DFT results

1. SrCa5 in Cm: r2SCAN total magnetic moment per atom 0.01 Bohr magnetons per atom
2. Ca5In2N4 in Cmce: r2SCAN total magnetic moment per atom 0.00 Bohr magnetons per atom
3. Ba6 Cl1 I3 Pd2 in C2/m: r2SCAN+rVV10 total magnetic moment per atom 0.00 Bohr magnetons per atom
4. Fe1 Mo2 O10 in P-1: r2SCAN+rVV10 total magnetic moment per atom 0.00 Bohr magnetons per atom
5. Ba1 Ir1 Ni1 Sr1 in R3m: r2SCAN+rVV10 total magnetic moment per atom 0.00 Bohr magnetons per atom
6. α-Li2IrO3 in C2/m: HSEsol (remark: in its own antiferromagnetic order) total magnetic moment per atom 0.00 Bohr magnetons per atom
7. Pu2(CN2)N2 in P-3m1: r2SCAN total magnetic moment per atom 1.14 Bohr magnetons per atom
8. Sb1 Si2 Sr5 in I4/mcm: r2SCAN total magnetic moment per atom 0.00 Bohr magnetons per atom